{"formula": "AgAuS4", "sg": "P2/c", "xc": "DFT (r2SCAN)", "remark": "doubtful: two programs disagree under PBEsol", "median ħω of optical transitions [eV]": 2.259}
{"formula": "Ni3PdSc4", "sg": "R-3m", "case": "(10-10) face, d_slab = 5.2 Å", "xc": "DFT (r2SCAN)", "surface formation energy [J m⁻²]": 1.5}
{"formula": "Cu8Pt2Rh", "sg": "C2/m", "case": "C_i⁰ defect, 33-atom simulation cell", "xc": "DFT (PBEsol)", "electronic density of states near the Fermi level (within about 0.4 eV) [states/eV per atom]": 0.488}
{"formula": "Fr2KFeF6", "sg": "Fm-3m", "case": "Rb-for-K substitution, 1 out of 4", "xc": "hybrid DFT (HSE06)", "calculated maximum bandgap in the neighbourhood of the Fermi energy [eV]": 5.091, "calculated energy gap between occupied and unoccupied states [eV]": 5.091, "cell spin magnetic moment [μB]": 20, "highest spin magnetic moment among all atomic sites [μB]": 4.347}